DFT results

Within PET-OMat-S (machine-learned potential), Hf2ZrNbO8 (space group P-4m2) (-1.2% biaxial strain in the (001) plane) is found to have a V/N of 11.0 Å^3/atom. Within PET-OMAD-S (machine-learned potential), CuPt-ordered GaInAs$_2$ (+1% biaxial strain in (0001), no Poisson relaxation) is found to have a lowest zone-center optical phonon frequency (negative if imaginary) of 45.41 cm⁻¹. Within DFT-LDA, GaGeSbS4 (space group I-4m2) is found to have an average DOS within approximately ±0.2 eV of the Fermi level of 0.201 states/eV per atom. Within DFT (PBEsol), ordered InGa0.5Al0.5O3 (space group Cm, monoclinic) (remark: doubtful) is found to have a hole effective mass (harmonic mean over directions) of 2.013 m0. Within SevenNet-0 (machine-learned potential), Pd$_2$As (space group Cmc2$_1$, no. 36) (-0.75% (001) biaxial strain) is found to have a strain energy E$_s$ of 1.371 meV/atom and a mean in-plane stress σ$_∥$ (positive = tensile) of -0.422 GPa. Within SevenNet-0 (machine-learned potential), Mg$_2$GeSiO$_6$ (space group R3, no. 146) is found to have a polycrystalline shear modulus in the Voigt-Reuss-Hill approximation of 93.67 GPa, a polycrystalline Young's modulus (Hill) of 238.7 GPa, a C$_{11}$ of 357.5 GPa, a C$_{12}$ of 140.3 GPa, a C$_{13}$ of 78.91 GPa and a C$_{33}$ of 293.7 GPa. Within HSEsol, a two-dimensional crystal of VSeTe is found to have a computed bandgap of 0.43 eV. Within r2SCAN meta-GGA, Ba$_2$F$_2$ClI (space group P4mm, no. 99) (under uniaxial strain of -0.5% in the [110] direction) is found to have a computed smallest valence-to-conduction band gap at the same k-point of 4.949 eV.